Simulation summary

Calculations on electrons in InGeTe3 (space group P-31m) with r²SCAN + spin-orbit coupling (remark: The undoped crystal's own electrons and holes change the coefficient by 10 μV/K or more up to 10¹⁸ per cm³ at 600 K and up to 10¹⁹ at 900 K, and the second set's often at heavier doping and lower temperature too. Those values hang on the gap, and on giving electrons and holes the same relaxation time. r2SCAN usually makes a gap too narrow. HSE06 gives these bands a gap of 0.78 eV) yield a Seebeck coefficient at 900 K (doping 1e+18 per cm³) of -167 μV/K, a Seebeck coefficient at 900 K (doping 1e+19 per cm³) of -369 μV/K, a Seebeck coefficient at 900 K (doping 1e+20 per cm³) of -246 μV/K and a Seebeck coefficient at 900 K (doping 1e+21 per cm³) of -84 μV/K. Calculations on triclinic YZr₄O₉ (space group P1, triclinic) with DFT-r2SCAN yield a mean phonon frequency (Y) of 194 cm-1, a mean phonon frequency (Zr) of 214 cm-1 and a mean phonon frequency (O) of 425 cm-1.